First-principles data

Task: estimate the B3LYP-D4/C-PCM result for the first TS in the Ti-O bond-breaking reaction of HF2⁻(aq) with the TiO2 model cluster Ti(OH)3-OTi(OH)3 (6 further explicit waters, etchant at 1 mol/L, a path on which the metal first binds the new group; at this point: Ti-F forms).
Answer: Ti-O distance (bond to the leaving group) 1.796 Å, magnitude of the imaginary frequency 106 cm-1, Ti-F distance (forming bond) 2.769 Å and angle between the forming bond and the bond to the leaving group 80 degrees

Q: What does PBEsol on rescaled r2SCAN geometries give for an extra Cl atom in amorphous TaC (in one cell, at the most stable site, with nearby atoms Ta 2.57, Ta 2.57, Ta 2.60, Ta 2.61, C 2.84, C 2.90 Å away, without zero-point energy) (remark: not checked against measurements; the glass itself settled at a site, which makes this unsure; a most stable site has a host atom moved to another place, and a lower one may have been missed; a learned potential made the glass)?
A: The solution energy at the most stable site (per atom, from Cl2 gas) is -0.85 eV.

Q: What does r²SCAN give for one additional O atom incorporated in an amorphous Ru80P20 matrix (one simulation cell, energetically preferred site, four Ru atoms at 1.99, 2.02, 2.03 and 2.08 Å, ZPE neglected) (remark: not checked against measurements; a learned potential made the glass)?
A: The solution energy at the most stable site (per atom, from triplet O2 gas) is -0.88 eV.

Q: What does r2SCAN+rVV10 give for one Kr atom in amorphous Zr2Al2O7 network (TS geometry at one supercell's bottleneck, centred 0.98 Å from the nearest atom of the empty host, with a closest Kr–O contact of 2.47 Å) (remark: a learned potential made the glass; bonds of the glass change; what the saddle joins is unconfirmed; the barrier is only a lower bound for its path; a lower path may be missing)?
A: The harmonic wavenumber of the guest with the glass held still (highest mode) is 220 cm-1 and the harmonic wavenumber of the guest with the glass held still (2nd highest mode) is 220 cm-1.

Q: What does optB88-vdW//rev-vdW-DF2 give for the reaction ZrCl4* + AlH2* → AlH2Cl* + ZrCl3* on Al-terminated D023-ZrAl3(110) (remark: the same calculation in rev-vdW-DF2 missed its lab check)?
A: The activation barrier from the separately adsorbed reactants is 0.48 eV.

Task: estimate the PBE0-D3(BJ)/SMD//B3LYP-D4 result for the aqueous cleavage of the Si-F bond of Si(SiH3)3-F (a cluster model of silicon after a halogen's etch) by water (4 further explicit waters, in pure water, associative path) (remark: this method missed its lab check; in ωB97M-V/SMD it lies below a neighboring minimum, so is no barrier from that side).
Answer: Gibbs energy of the second transition state relative to the separated reactants (H transfer, 25 °C) 66.9 kJ/mol and Gibbs energy of the third transition state relative to the separated reactants (Si-F breaks and 3 H transfers, 25 °C) 72.6 kJ/mol

Task: estimate the CCSD(T)//ωB97X-D3(BJ) result for the gas-phase ion-pair formation e⁻ + Mg(NH2)(NEt2) → Mg(NEt2)⁺ (rearranged) + NH2⁻ + e⁻ (remark: not checked against measurements).
Answer: thermochemical threshold energy at 0 K 9.49 eV

Q: What does r2SCAN ΔSCF on r2SCAN+rVV10 geometries give for a surface Y atom (bonded to 5 O, and to O of the adsorbate; 1.4 Å below the adsorbate-free surface's top heavy atom) beside reacted acetylacetone (enol) (split into C5H7O2 (on Y) and H (on O)) on fluorinated bixbyite Y2O3(111) surface (3.1 bridging F/nm²) (surface concentration Γ = 0.52 nm⁻²) (remark: its lab check passed, but had no case like this; other products may be lower; less sure for a transition metal in a compound)?
A: The core-level Y 3d5/2 binding-energy shift (relative to the substrate's own line) is 0.46 eV, the initial-state part of the Y 3d5/2 shift (relative to the substrate's own line) is 0.47 eV and the final-state (screening) part of the Y 3d5/2 shift (relative to the substrate's own line) is -0.01 eV.

Q: What does transition-state theory on HSE06-D3(BJ)//r2SCAN+rVV10 give for the ligand transfer F* + SnCl4 → Cl* + SnFCl3, which hands Cl to a top Si atom (originally bonded to 3 O and 1 F) on amorphous SiO2 with 4.1 F/nm² (surface unit cell of 1.45 nm²) (remark: r2SCAN+rVV10 missed its lab check on barriers; one patch of a glass that a learned potential made; the surface is metastable, as it has a lower form)?
A: The log10 of the rate of crossing the barrier in s⁻¹ (from the gas at 1 Torr, per free site, 150 °C) is -12.1, the log10 of the rate of crossing the barrier in s⁻¹ (from the gas at 1 Torr, per free site, 250 °C) is -9.7, the log10 of the rate of crossing the barrier in s⁻¹ (from the gas at 1 Torr, per free site, 350 °C) is -8.1, the log10 of the rate constant of crossing the barrier in s⁻¹ (from the adsorbed state, 150 °C) is -8.6, the log10 of the rate constant of crossing the barrier in s⁻¹ (from the adsorbed state, 250 °C) is -4.8 and the log10 of the rate constant of crossing the barrier in s⁻¹ (from the adsorbed state, 350 °C) is -2.2.

Task: estimate the RPBE result for Al substituting for Co at the coincidence interface of Si-terminated CoSi2(111) with bcc Ta(110) (1 solute per 1.22 nm², 5:8 surface unit cell match, twist angle 24.7°, Ta strain 0.5% and -1.5%) (remark: the same calculation in r2SCAN missed its lab check; an idealized interface, with no sites tried inside the Ta; the conductor would break within itself first).
Answer: Rice-Wang change in the work of separation per solute atom (negative if embrittling) (solute on the Ta fracture surface) -0.02 eV

Q: What does r²SCAN give for Cl at the coincidence interface of Ir(111) with N-terminated WC-type TaN(0001) (one solute atom per 1.02 nm², matched at 16:13 surface cells, rotated by 13.9°, TaN strained by 2.7% and 2.7%) (remark: this method missed its lab check; an idealized interface, with no sites tried inside the TaN; the fracture surfaces are metastable; the host has moments that may be an artifact)?
A: The Rice-Wang change in the work of separation per solute atom (negative if embrittling) (solute on the TaN fracture surface) is -4.30 eV and the change in the work of separation per area (solute on the TaN fracture surface) is -0.67 J/m².

Task: estimate the HSE06 ΔSCF on r2SCAN+rVV10 geometries result for a C atom (in C4H9O; bonded to O and 3 C) of the adsorbed product of the step OH* + tBuOH → OtBu* + H2O on hydroxyl-covered anatase TiO2(001) with a terminal OH density of 4.7 × 10¹⁴ cm⁻² (surface concentration Γ = 0.78 nm⁻²) (remark: not checked against measurements; the real surface's full reconstruction is left out; the product may have lower forms).
Answer: core-level C 1s binding-energy shift (relative to C bonded to O and 3 C in gaseous tBuOH) -0.37 eV

Q: What does HSE06 on r2SCAN geometries give for an O atom (bonded to 2 Ga and 2 Zn; 4.00 Å from the defect) at interstitial H (charge +1; as a hydroxyl; nearest metals Zn at 2.4 Å, Zn at 2.5 Å, Zn at 2.5 Å, Ga at 3.0 Å and Zn at 3.0 Å) in amorphous Ga-Zn mixed oxide with a molar Ga-to-Zn ratio of 1:1 (remark: such values missed their lab check; a learned potential made the glass)?
A: The quadrupole coupling C_Q of ¹⁷O is 1.44 MHz.

Q: What does PBEsol give for Al substituting for Mo at the coincidence interface of tetragonal MoSi2(110) with β-Si3N4(0001) (one solute atom per 0.53 nm², matched at 3:1 surface cells, rotated by 29.9°, Si3N4 strained by 3.1% and 2.8%) (remark: the same calculation in r2SCAN missed its lab check; an idealized interface, with no sites tried inside the Si3N4; the fracture surfaces are metastable; holds only for this coverage, as the guest rebuilds the face; includes a transfer of charge that parted faces wouldn't have)?
A: The Rice-Wang change in the work of separation per solute atom (negative if embrittling) (solute on the Si3N4 fracture surface) is -1.16 eV.

Task: estimate the PBEsol + defect scattering theory result for the Rh vacancy neighboring the C interstitial in Rh2Si (Pnma, no. 62) (V_Rh on 4c, nearest neighbor of the site Si at 2.47 Å) (remark: not checked against measurements).
Answer: residual resistivity in the dilute limit (averaged over directions) 56.9 μΩ cm per at.%

Task: estimate the rev-vdW-DF2 result for CH* → C* + H* on O-precovered Ir(111) (9.7 O atoms/nm²) (1.03 nm² surface supercell) (remark: this method missed its lab check on clean surfaces' barriers; the barrier may be too high, as the path starts above the reactants' lowest state; the layer rearranges into a higher form than its reference, and a lower one may exist; the search may have missed a lower arrangement of the layer).
Answer: energy of the transition state less that on the clean surface, both relative to the gas 1.64 eV

Task: estimate the ωB97M-V/SMD//B3LYP-D4 result for the aqueous oxidation of the Si-B bond of Si(OH)3-BH3⁻ (a cluster model of boron-doped silicon) by HO2⁻ (oxidation by a one-step mechanism, 1 mol dm⁻³ etchant, 3 explicit water molecules added) (remark: this method missed its lab check; continuum solvation is poor at so high a charge).
Answer: Gibbs energy barrier at 25 °C (largest rise from the reactants or any minimum reached first) 84.6 kJ/mol, log10 of the Eyring rate per bond in s⁻¹ (25 °C, 1 mol/L of etchant) -2.0 and log10 of the second-order Eyring rate constant per bond in L mol⁻¹ s⁻¹ (25 °C, dilute limit) -2.0

Task: estimate the RPBE on r2SCAN geometries result for interstitial Co in NbSi2 (P6222) (remark: not checked against measurements).
Answer: solution energy (against bulk Co) 1.02 eV

Task: estimate the HSE06-D3(BJ)//r2SCAN+rVV10 result for the reaction Al* + F* + CH3COOH(g) → Al(CH3COO)* + HF(g) at the added Al atom (originally bonded to 5 F) on α-AlF3 (01-12) surface with one additional AlF3 unit on it (surface unit cell of 1.92 nm²) (remark: not checked against measurements; a state may be metastable).
Answer: reaction energy of the ligand's uptake -0.50 eV

Q: What does HSE06 give for an O-on-N antisite defect neighboring a B-on-Si substitution in sinoite (Si2N2O) (charge -1, spin 1/2, about C1 symmetry, nucleus: Si with 1 O at 1.61 Å and 3 N at 1.73 to 1.74 Å, 2.74 Å from the atom with the most spin) (remark: this charge is never the stable one)?
A: The net spin on the atom (in its Voronoi cell) is 0.004 electrons, the net s spin on the atom (in its PAW sphere) is 0.002 electrons and the net p spin on the atom (in its PAW sphere) is 0.001 electrons.

Q: What does r2SCAN+rVV10 give for Sc-doped polar orthorhombic HfO2 (Pca2₁) with Sc on 12.5% of cation sites and charge-compensating vacancies on 3.12% of O sites (0% biaxial strain relative to the polar phase's (111) plane, lowest-energy orientation for this phase, one Hf28Sc4O62 SQS cell)?
A: The effective coordination number of Sc is 6.1, the mean bond length of Sc is 2.127 Å, the effective coordination number of Hf is 6.6, the mean bond length of Hf is 2.126 Å, the effective coordination number of O is 3.4 and the mean bond length of O is 2.126 Å.

Q: What does transition-state theory on RPBE with PBEsol's prefactor give for a single Sn adatom at a close-packed step of V(110) (remark: the same calculation in r2SCAN+rVV10 missed its lab check on barriers; the prefactor is assumed, and may be tenfold off)?
A: The rate per path of descending the step by exchange (25 °C) is 2.6e+07 s⁻¹, the rate per path of descending the step by exchange (100 °C) is 2.1e+08 s⁻¹, the rate per path of descending the step by exchange (250 °C) is 2.4e+09 s⁻¹ and the rate per path of descending the step by exchange (400 °C) is 9.1e+09 s⁻¹.

Task: estimate the r²SCAN result for an ordered substitutional alloy with Bi occupying 1/8 of the P sites in InP (F-43m, no. 216) (electrically neutral F-43m cell of In8P7Bi, shear loading along [11-2] on (111), fully relaxed apart from the imposed shear).
Answer: strain normal to the plane (at 1.4% shear strain) 0.0 %, strain normal to the plane (at 3.5% shear strain) 0.0 %, strain normal to the plane (at 7% shear strain) 0.0 %, strain normal to the plane (at 10.5% shear strain) 0.0 %, strain normal to the plane (at 14% shear strain) 0.0 % and strain normal to the plane (at 17.5% shear strain) -0.1 %

Task: estimate the LAK on r2SCAN geometries result for an O atom (bonded to 1 Ga and 3 Zn; 3.26 Å from the defect) at interstitial H (charge -1; as a hydroxyl; nearest metals Zn at 2.5 Å, Zn at 2.6 Å, Ga at 2.7 Å, In at 2.7 Å and In at 2.8 Å) in amorphous In-Ga-Zn-O (In:Ga:Zn = 5:1:6) (remark: such values missed their lab check; a learned potential made the glass; it may ionize in a larger cell; metals trap two of the electrons, and in HSE06 such forms are almost never as stable as charge +1; includes a lasting rearrangement of the glass).
Answer: quadrupole coupling C_Q of ¹⁷O -3.34 MHz